Calculated properties

| formula | space group | case | method | remark | result |
|---|---|---|---|---|---|
| Ti4GaGe7 | C2 | - | SOGGA | - | density of electronic states g(E) within roughly 0.4 eV on either side of the Fermi level 0.293 states/eV per atom |
| (10-10) FeCo4Pt surface | P6/mmm | film thickness 13.8 Å | EAM (force field) | - | E_surf 2.30 J m⁻² |
| LuScS2Br2 | - | two-dimensional crystal | DFT-PBEsol | doubtful | IP 6.68 eV |
| Fe2SnPb3 | Fmm2 | - | SevenNet-l3i5 (machine-learned potential) | - | arithmetic mean of the Voigt and Reuss shear moduli 15.67 GPa; polycrystalline Young's modulus (Hill) 44.15 GPa; maximum zone-centre vibrational frequency of the computational cell 149.8 cm⁻¹; FeSn2–FePb2 mixing energy (I4/mcm endmembers as reference) 16.34 meV/atom; isotropic Poisson ratio (VRH) 0.409; longitudinal sound velocity v_l (polycrystalline) 3.047 km/s |
| MgLaPd2 | R-3m | neutral lanthanum vacancy defect, 64-atom supercell, elemental reference states | SevenNet-0 (machine-learned potential) | - | E_form 3.11 eV |
| GaAl4BN6 | P3 | neutral boron vacancy defect, 72-atom supercell | GW (G₀W₀@r2SCAN) | - | computed widest band gap in the vicinity of the Fermi level 2.947 eV; computed E_LUMO − E_HOMO 1.843 eV |
| (11-20) CaRuGa2 surface | R-3m | film thickness 6.3 Å | DFT-HSE06 | - | density of electronic states g(E) within roughly 0.2 eV on either side of the Fermi level 0.617 states/eV per atom |
| Fe5Ga | C2/m | - | DFT-PBEsol | - | lowest optical phonon frequency at Γ (imaginary shown as negative) 135.8 cm⁻¹ |
| (0 0 1) Co8In surface | I4/mmm | film thickness 5.3 Å | DFT-r2SCAN | - | magnetic moment 1.65 μB/atom |
| Co3Si2Ge2 | Cm | - | DFT-PBEsol | doubtful: the cell and its end members may not have kept one structure | Co3Ge4–Co3Si4 mixing energy (C2/m endmembers as reference) 12.59 meV/atom |
| Pd8Cd3Ga | P1 | - | DFT-r2SCAN | - | mean bond length at the Ga site for 12-fold coordination 2.812 Å |
| Y2Pt4NiGa3 | C222 | - | DFT-r2SCAN | - | lattice parameter a 5.697 Å; lattice parameter b 5.710 Å; c lattice constant 10.94 Å |